Simulation summary

first intermediate in the aqueous cleavage of the Si-Si bond of SiH2(OH)-Si(SiH3)2GeH3 (a cluster model of SiGe) by OH⁻, 3 further explicit waters, etchant at 1 mol/L, associative path; at this point: adduct
functional: B3LYP-D4/C-PCM
Si–Si distance to the leaving group: 2.553 Å

the second intermediate in the aqueous cleavage of the Si-Si bond of SiF3-Si(SiH3)3 (a cluster model of silicon) by water, 3 further explicit waters, in pure water, associative path; at this point: with the bond broken and a new group on the center
functional: B3LYP-D4/C-PCM
Si–Si distance to the leaving group: 3.984 Å
d(Si–O) of the new bond: 1.594 Å
angle between the newly formed bond and the leaving-group bond: 51 °

second transition state in the aqueous oxidation of the Si-Si bond of Si(SiH3)(PH2)(OH)-SiH3 (a cluster model of silicon with phosphorus) by HO2⁻, 3 further explicit waters, etchant at 1 mol/L, multistep oxidation; at this point: Si-O forms, Si-Si breaks, O-O breaks and H transfer
functional: B3LYP-D4/C-PCM
Si–Si distance to the leaving group: 2.503 Å
imaginary frequency magnitude: 402 cm⁻¹

first transition state in the aqueous cleavage of the Si-Si bond of SiH(GeH3)2-SiH3 (a cluster model of SiGe) by HF2⁻, 3 further explicit waters, etchant at 1 mol/L, associative path; at this point: Si-F forms and 2 H transfers
functional: B3LYP-D4/C-PCM
Si–Si distance to the leaving group: 2.337 Å
imaginary frequency magnitude: 160 cm⁻¹
r(Si–F, forming): 2.175 Å
angle of the bond being formed to the leaving-group bond: 86 °

third intermediate in the aqueous cleavage of the Si-Si bond of SiH2-SiH2 in the ring SiH2(SiH2)4 (a cluster model of amorphous silicon) by F⁻, 3 further explicit waters, etchant at 1 mol/L, associative path; at this point: with the bond broken and a new group on the center
functional: B3LYP-D4/C-PCM
Si–Si distance to the leaving group: 4.783 Å

first transition state in the aqueous cleavage of the Si-Si bond of Si(SiH3)F2-SiH3 (a cluster model of silicon) by OH⁻ with N(CH3)4⁺, 3 further explicit waters, etchant at 1 mol/L, its parts already together, associative path; at this point: Si-O forms and 2 H transfers
functional: B3LYP-D4/C-PCM
Si–Si distance to the leaving group: 2.345 Å
imaginary frequency magnitude: 495 cm⁻¹
r(Si–O, forming): 2.279 Å
angle of the bond being formed to the leaving-group bond: 83 °

first intermediate in the aqueous cleavage of the Si-Si bond of SiHF2-SiH3 (a cluster model of silicon) by OH⁻, 3 further explicit waters, etchant at 1 mol/L, associative path; at this point: adduct
functional: B3LYP-D4/C-PCM
Si–Si distance to the leaving group: 2.358 Å
d(Si–O) of the new bond: 1.701 Å
angle between the newly formed bond and the leaving-group bond: 119 °

first transition state in the aqueous cleavage of the Si-Si bond of SiH3-SiH3 (a cluster model of silicon) by HF2⁻ with NH4⁺, 3 further explicit waters, etchant at 1 mol/L, its parts already together, associative path; at this point: Si-F forms
functional: B3LYP-D4/C-PCM
Si–Si distance to the leaving group: 2.395 Å
imaginary frequency magnitude: 122 cm⁻¹
r(Si–F, forming): 2.226 Å
angle of the bond being formed to the leaving-group bond: 179 °

second intermediate in the aqueous cleavage of the Si-Si bond of SiH2(OH)-SiH3 (a cluster model of silicon) by HF2⁻, 3 further explicit waters, etchant at 1 mol/L, associative path; at this point: with the bond broken and a new group on the center
functional: B3LYP-D4/C-PCM
Si–Si distance to the leaving group: 4.076 Å
d(Si–F) of the new bond: 1.631 Å
angle between the newly formed bond and the leaving-group bond: 172 °

second transition state in the aqueous cleavage of the Si-Si bond of SiH2(OH)-SiH2PH2 (a cluster model of phosphorus-doped silicon) by water, 3 further explicit waters, in pure water, direct path with no adduct; at this point: H transfer
functional: B3LYP-D4/C-PCM
Si–Si distance to the leaving group: 3.980 Å
imaginary frequency magnitude: 967 cm⁻¹

the gas-phase addition MoO2Cl2 + Si2H6 → Mo(SiH3O)2Cl2
functional: ωB97X-D3(BJ)
Si–Si distance of the broken bond in the product: 5.40 Å
product Mayer bond order (MBO) for the broken Si–Si bond: 0.00
length of the newly formed Si–O bond in the product: 1.67 Å
Si-O Mayer BO (bond formed, product): 0.99
net atomic charge of Mo in the product from Hirshfeld population analysis: 0.79 e
q_Hirshfeld(Si) at the reaction site in the product: 0.39 e

first transition state in the aqueous oxidation of the Si-Si bond of SiH2(OH)-Si(SiH3)(GeH3)2 (a cluster model of SiGe) by HO2⁻, 3 further explicit waters, etchant at 1 mol/L, multistep oxidation; at this point: Si-O forms
functional: B3LYP-D4/C-PCM
Si–Si distance to the leaving group: 2.351 Å
imaginary frequency magnitude: 75 cm⁻¹
r(Si–O, forming): 2.377 Å
angle of the bond being formed to the leaving-group bond: 84 °

first transition state in the aqueous cleavage of the Si-Si bond of Si(SiH3)(OH)2-SiH3 (a cluster model of silicon) by F⁻ with NH4⁺, 3 further explicit waters, etchant at 1 mol/L, its parts already together, associative path; at this point: Si-F forms
functional: B3LYP-D4/C-PCM
Si–Si distance to the leaving group: 2.344 Å
imaginary frequency magnitude: 33 cm⁻¹
r(Si–F, forming): 2.459 Å
angle of the bond being formed to the leaving-group bond: 74 °

the second intermediate in the aqueous cleavage of the Si-Si bond of SiH2(SiH3)-SiH3 (a cluster model of silicon) by F⁻, 1 further explicit water, etchant at 1 mol/L, associative path; at this point: with the bond broken and a new group on the center
functional: B3LYP-D4/C-PCM
Si–Si distance to the leaving group: 3.648 Å
d(Si–F) of the new bond: 1.665 Å
angle between the newly formed bond and the leaving-group bond: 172 °

first transition state in the aqueous cleavage of the Si-Si bond of Si(OH)3-SiH3 (a cluster model of silicon) by acid hydrolysis with H3O⁺, 3 further explicit waters, etchant at 1 mol/L, associative path; at this point: Si-O forms and H transfer
functional: B3LYP-D4/C-PCM
Si–Si distance to the leaving group: 2.340 Å
imaginary frequency magnitude: 67 cm⁻¹
r(Si–O, forming): 2.203 Å
angle of the bond being formed to the leaving-group bond: 84 °

intermediate in the aqueous cleavage of the Si-Si bond of SiH2F-SiH3 (a cluster model of silicon) by HF, 3 further explicit waters, etchant at 1 mol/L, associative path; at this point: adduct
functional: B3LYP-D4/C-PCM
Si–Si distance to the leaving group: 2.353 Å

gas-phase reaction MoO2Br2 + Si(OH)3(Si(OH)3) → Mo(OSi(OH)3)2Br2, second reactant: a molecular model of an oxygen vacancy, which is an Si-Si bond; surface modeled: silica
functional: ωB97X-D3(BJ)
remark: the new group bends back onto the metal, which a surface may not allow
Si–Si distance of the broken bond in the product: 4.34 Å
product Mayer bond order (MBO) for the broken Si–Si bond: 0.00
Si-O distance (shorter new bond in the product): 1.63 Å
Si-O Mayer bond order (shorter new bond in the product): 1.11
Si-O distance (longer new bond in the product): 1.64 Å
Si-O Mayer bond order (longer new bond in the product): 1.14

second transition state in the aqueous oxidation of the Si-Si bond of Si(SiH3)(OH)2-SiH3 (a cluster model of silicon) by H2O2 with HCl, 3 further explicit waters, etchant at 1 mol/L, its parts already together, multistep oxidation; at this point: Si-O forms, Si-Si breaks, O-O breaks and H transfer
functional: B3LYP-D4/C-PCM
Si–Si distance to the leaving group: 2.471 Å
imaginary frequency magnitude: 449 cm⁻¹

second intermediate in the aqueous cleavage of the Si-Si bond of SiH2(OH)-SiH(SiH3)2 (a cluster model of silicon) by HF, 3 further explicit waters, etchant at 1 mol/L, associative path; at this point: with the bond broken and a new group on the center
functional: B3LYP-D4/C-PCM
Si–Si distance to the leaving group: 4.221 Å
d(Si–F) of the new bond: 1.635 Å
angle between the newly formed bond and the leaving-group bond: 99 °

intermediate in the aqueous cleavage of the Si-Si bond of SiF-Si across the dimer of a nine-atom cage cut from Si(100) and capped with H (a cluster model of silicon) by water, 3 further explicit waters, in pure water, direct path with no adduct; at this point: with the bond broken and a new group on the center
functional: B3LYP-D4/C-PCM
Si–Si distance to the leaving group: 4.031 Å
d(Si–O) of the new bond: 1.668 Å
angle between the newly formed bond and the leaving-group bond: 52 °

first intermediate in the aqueous cleavage of the Si-Si bond of Si(SiH3)(OH)2-SiH3 (a cluster model of silicon) by F⁻ with NH4⁺, 3 further explicit waters, etchant at 1 mol/L, its parts already together, associative path; at this point: adduct
functional: B3LYP-D4/C-PCM
Si–Si distance to the leaving group: 2.359 Å
d(Si–F) of the new bond: 1.817 Å
angle between the newly formed bond and the leaving-group bond: 87 °

the second transition state in the aqueous oxidation of the Si-Si bond of SiH(SiH3)2-SiH3 (a cluster model of silicon) by H2O2 with HF, 3 further explicit waters, etchant at 1 mol/L, its parts already together, multistep oxidation; at this point: Si-O forms, Si-Si breaks, O-O breaks and 2 H transfers
functional: B3LYP-D4/C-PCM
Si–Si distance to the leaving group: 2.446 Å
imaginary frequency magnitude: 510 cm⁻¹
r(Si–O, forming): 2.601 Å
angle of the bond being formed to the leaving-group bond: 43 °

the second intermediate in the aqueous cleavage of the Si-Si bond of SiH2-SiH2 in the ring SiH2(SiH2)4 (a cluster model of amorphous silicon) by HF2⁻, 3 further explicit waters, etchant at 1 mol/L, associative path; at this point: with the bond broken and a new group on the center
functional: B3LYP-D4/C-PCM
Si–Si distance to the leaving group: 4.778 Å
d(Si–F) of the new bond: 1.669 Å
angle between the newly formed bond and the leaving-group bond: 100 °

intermediate in the aqueous cleavage of the Si-Si bond of Si(SiH3)2(OH)-SiH3 (a cluster model of silicon) by HF with HCl, 3 further explicit waters, etchant at 1 mol/L, its parts already together, associative path; at this point: adduct
functional: B3LYP-D4/C-PCM
Si–Si distance to the leaving group: 2.449 Å
d(Si–F) of the new bond: 1.844 Å
angle between the newly formed bond and the leaving-group bond: 175 °

first intermediate in the aqueous cleavage of the Si-Si bond of Si(OH)2-Si on an edge of a ten-atom cage cut from silicon and capped with H, as on a (100) face (a cluster model of silicon) by HF2⁻, 3 further explicit waters, etchant at 1 mol/L, associative path; at this point: adduct
functional: B3LYP-D4/C-PCM
Si–Si distance to the leaving group: 2.465 Å
d(Si–F) of the new bond: 1.813 Å
angle between the newly formed bond and the leaving-group bond: 175 °

third intermediate in the aqueous cleavage of the Si-Si bond of SiF3-Si(SiH3)3 (a cluster model of silicon) by OH⁻, 3 further explicit waters, etchant at 1 mol/L, associative path; at this point: with the bond broken and a new group on the center
functional: B3LYP-D4/C-PCM
Si–Si distance to the leaving group: 4.696 Å
d(Si–O) of the new bond: 1.557 Å
angle between the newly formed bond and the leaving-group bond: 64 °

first intermediate in the aqueous cleavage of the Si-Si bond of Si(OH)2-Si on an edge of a ten-atom cage cut from silicon and capped with H, as on a (100) face (a cluster model of silicon) by OH⁻, 3 further explicit waters, etchant at 1 mol/L, associative path; at this point: adduct
functional: B3LYP-D4/C-PCM
Si–Si distance to the leaving group: 2.385 Å

the first intermediate in the aqueous oxidation of the Si-Si bond of SiF3-SiH3 (a cluster model of silicon) by H2O2, 3 further explicit waters, etchant at 1 mol/L, multistep oxidation; at this point: adduct
functional: B3LYP-D4/C-PCM
Si–Si distance to the leaving group: 2.348 Å
d(Si–O) of the new bond: 1.993 Å
angle between the newly formed bond and the leaving-group bond: 87 °

third intermediate in the aqueous cleavage of the Si-Si bond of Si(SiH3)F2-SiH3 (a cluster model of silicon) by HF2⁻ with NH4⁺, 3 further explicit waters, etchant at 1 mol/L, its parts already together, associative path; at this point: with the bond broken and a new group on the center
functional: B3LYP-D4/C-PCM
Si–Si distance to the leaving group: 5.161 Å

the third transition state in the aqueous cleavage of the Si-Si bond of Si(OH)3-SiH3 (a cluster model of silicon) by HF, 4 further explicit waters, etchant at 1 mol/L, associative path; at this point: H transfer
functional: B3LYP-D4/C-PCM
Si–Si distance to the leaving group: 4.104 Å
imaginary frequency magnitude: 462 cm⁻¹

intermediate in the aqueous oxidation of the Si-Si bond of Si(OH)F-Si on an edge of a ten-atom cage cut from silicon and capped with H, as on a (100) face (a cluster model of silicon) by HO2⁻, 3 further explicit waters, etchant at 1 mol/L, multistep oxidation; at this point: adduct
functional: B3LYP-D4/C-PCM
Si–Si distance to the leaving group: 2.366 Å

the third transition state in the aqueous cleavage of the Si-Si bond of Si(OH)3-SiH3 (a cluster model of silicon) by water, 1 further explicit water, in pure water, associative path; at this point: 2 H transfers
functional: B3LYP-D4/C-PCM
Si–Si distance to the leaving group: 4.146 Å
imaginary frequency magnitude: 1081 cm⁻¹